DFT results

When the (110) surface of AgAlTe2 in I-42d is calculated with RPBE, the E_ad of C using RPBE is 4.10 eV.

We ran RPBE on the (010) surface of Mn2Co3Al in Cmmm and found that its E_ad of C using RPBE is 1.153 eV, its RPBE adsorption energy of CH3 is 0.48 eV and its ΔE_C* − ΔE_CH3* from RPBE is 0.68 eV.

We ran RPBE on the (10-12) surface of TcFeSi in P3m1 (slab: large) and found that its E_ad of C using RPBE is 1.32 eV, its E_ad of O using RPBE is -0.75 eV and its ΔE_C* − ΔE_O* (RPBE) is 2.072 eV.

When MnCo2Al4(0001) in R-3m, #166 is calculated with RPBE, the E_ad of C using RPBE is 2.72 eV.

We ran RPBE on the (111) surface of L12 ScPt3 in Pm-3m (slab: large) and found that its E_ad of C using RPBE is 1.534 eV, its RPBE adsorption energy of CH3 is 0.68 eV and its ΔE_C* − ΔE_CH3* from RPBE is 0.86 eV.

When Mn3Co3Ga2(001) in Pmmm, #47 is calculated with RPBE, the E_ad of C using RPBE is 0.93 eV, the RPBE adsorption energy of CH3 is 0.81 eV and the ΔE_C* − ΔE_CH3* from RPBE is 0.13 eV.

We ran RPBE on cubic gallium(III) nitride(110) and found that its E_ad of C using RPBE is 3.78 eV.

We ran RPBE on Mg2RhZn3 in R-3m (remark: +3.11 eV on another face) and found that its E_ad of C using RPBE is 3.69 eV.

We ran RPBE on Hf4SnC3(0001) in P6_3/mmc, #194 and found that its E_ad of C using RPBE is 1.11 eV.

We ran RPBE on Hf2GeC(10-10) in P6_3/mmc, #194 and found that its E_ad of C using RPBE is 2.47 eV.

When the (011) surface of Ce2Ni5Cu5 in Pmmm (slab: large) is calculated with RPBE, the E_ad of C using RPBE is 1.61 eV, the E_ad of O using RPBE is -2.29 eV and the ΔE_C* − ΔE_O* (RPBE) is 3.905 eV.

When the (110) surface of B20 CoGe in P213 is calculated with RPBE, the E_ad of C using RPBE is 2.089 eV, the RPBE adsorption energy of CH3 is 0.76 eV and the ΔE_C* − ΔE_CH3* from RPBE is 1.33 eV.

When YbAgAl2(0001) in R-3m, #166 is calculated with RPBE, the E_ad of C using RPBE is 2.62 eV.

When the (010) surface of InGa2Sb3 in Cc is calculated with RPBE (remark: relaxed again to a volume 9% larger than its try's), the E_ad of C using RPBE is 4.64 eV.

When Be4Te3Se(102) in I-42m, #121 is calculated with RPBE, the E_ad of C using RPBE is 4.39 eV.

We ran RPBE on Sm2PbO(001) in P4/nmm, #129 and found that its E_ad of C using RPBE is 3.55 eV.

When a (010) slab of In4Se3 (tetraindium triselenide) in Pnnm, #58 is calculated with RPBE (remark: relaxed again to a b axis 10% longer than its try's), the E_ad of C using RPBE is 4.98 eV.

When Sr3Zn3Al2(010) in Cmcm, #63 is calculated with RPBE, the E_ad of C using RPBE is 2.07 eV.

When the (110) surface of In2GeSe in I-42d is calculated with RPBE (remark: relaxed again to a volume 9% larger than its try's), the E_ad of C using RPBE is 3.84 eV.

When the (01-15) surface of MnCo2Ga4 in R-3m is calculated with RPBE, the E_ad of C using RPBE is 2.70 eV.

When Fe5Ga2Si(114) in I4/mmm, #139 (slab: large) is calculated with RPBE, the E_ad of C using RPBE is 2.19 eV, the E_ad of O using RPBE is -0.22 eV and the ΔE_C* − ΔE_O* (RPBE) is 2.41 eV.

We ran RPBE on the (100) surface of Ba5Bi3O in I4/mcm (remark: relaxed again to a volume 8% larger than its try's) and found that its E_ad of C using RPBE is 4.34 eV.

When the (100) surface of Cu2MnTe2 in F-43m is calculated with RPBE, the E_ad of C using RPBE is 3.81 eV.

We ran RPBE on the (01-1) surface of Mn6Ga29 in P-1 and found that its E_ad of C using RPBE is 2.23 eV.